Calculated properties

Calculations on rhombohedral Co₂MgSbO₆ (R3) with r²SCAN+U yield a m_e* (DOS) of 6.4 m_e, a conduction band effective density of states N_c at room temperature of 4.1e+20 per cm³, an E(next same-spin CB) − E(lowest CB) of 0.24 eV, a separation between the spin-up and spin-down conduction band minima of 0.11 eV, a hole effective mass of 3.5 m_e and a valence-band density-of-states effective mass of 6.7 m_e.
With r²SCAN+rVV10, we obtain for monoclinic C₄H₁₀SeSn (P2₁/c) an electric field gradient (EFG) V_zz at tin nuclei of 6.41 ×10²¹ V/m², an EFG asymmetry parameter η at the Sn site of 0.84, an electric field gradient (EFG) V_zz at selenium nuclei of -59.1 ×10²¹ V/m² and an EFG asymmetry parameter η at the Se site of 0.50.
With r²SCAN, we obtain for tetragonal GaCdBO₄ (I4̄) an average Cd Bader charge of 1.34 e, an average Ga Bader charge of 1.97 e, an average B Bader charge of 2.43 e and an average O Bader charge of -1.44 e.
With r²SCAN, we obtain for orthorhombic Zn₉Cu₂La₃ (Immm) a DOS at E_F of 0.53 per eV per atom.